DFT results

With PBEsol on HSE06 geometries, we obtain for the (Sc_Hf–Hᵢ) defect complex in baddeleyite-type hafnium(IV) oxide (charge -1, spin 1/2, about C1 symmetry, nucleus: Sc with 7 O at 2.10 to 2.23 Å and 1 H at 2.38 Å, part of the defect, 4.14 Å from the atom with the most spin) (remark: transition-metal guests' couplings missed their lab check; this charge is never the stable one) a scandium-45 isotropic hyperfine constant of -1.37 MHz and an axial anisotropic part b of the scandium-45 hyperfine tensor (A∥ = a + 2b) of -1.17 MHz.